Calculated properties

## Al₄N₃P [P3m1, no. 156], Se dopant on a P site (Se_P), 1/4 substitution
DFT-r2SCAN results
substitution energy: 0.6 eV